First-principles data

SrPt₂SnAs(100) [No. 11], 9.1 Å film | LDA (remark: doubtful: it includes the strain energy of another functional's geometry) | surface formation energy: 0.99 J m-2
Na2ThF6 [P321], (10-10) surface, 10.4 Å film | HISS | ionization energy: 10.34 eV
Mg2Co3O8 [C2/m] | SevenNet-0 (machine-learned potential) | volume: 10.0 A^3/atom
Sr₃CaAl₈ [No. 160], K(Sr) (next to 12 Al, 3 Ca and 1 Sr), 1 in 12 | r2SCAN | density of states within about 0.4 eV of the Fermi energy: 0.494 states/eV per atom
BaLu2O4 [Fd-3m] | r2SCAN+rVV10 | formation energy from the elements: -3.59 eV/atom
ZrS₂I₂, nanosheet | HSE06 | ionization energy: 6.75 eV
Pd₂AgCu₅ [No. 139], Ga(Cu) (next to 2 Ag, 6 Cu and 4 Pd), 1 in 20 | PBEsol | density of states within about 0.4 eV of the Fermi energy: 0.318 states/eV per atom
Hf₃C₂N [No. 164] | PET-OMAD-S (machine-learned potential) | frequency of the lowest Γ-point optical mode (negative values denote imaginary frequencies): 103.0 cm⁻¹
TiGeO₄(100) [No. 119], 3.7 Å film | r2SCAN | surface formation energy: 0.74 J m-2
Pb₂SSe(010) [No. 69], 15.0 Å film | PET-MAD-S 1.6 (machine-learned potential) | surface formation energy: 0.25 J m-2
Si₄CGe₃(112̄0) [No. 156], 7.4 Å film | r2SCAN+rVV10 | electron affinity: 4.47 eV
Y₃AuZn₂(110) [No. 123], 5.0 Å film | r2SCAN | surface formation energy: 1.18 J m-2
MgY2Sc [P4mm], neutral Y vacancy (next to 4 Sc and 8 Y), 32-atom cell, from the pure elements | PET-OMAD-S (machine-learned potential) | defect formation enthalpy ΔH_f: 1.88 eV
In₂B₃N₅ [No. 8] | HSE06 | calculated maximum bandgap in the neighbourhood of the Fermi energy: 1.337 eV | calculated energy gap between occupied and unoccupied states: 1.337 eV
Ta₃Nb₃AsP₅ [No. 8], V(Ta) (q = 0) (site 1 of 3), 36-atom cell | MS-B86bl | calculated energy gap between occupied and unoccupied states: 0.000 eV
W3Mo5 [P4mm], Pb substituting for Mo (site 2 of 4), 1 in 20 | PBEsol | density of states within about 0.4 eV of the Fermi energy: 0.562 states/eV per atom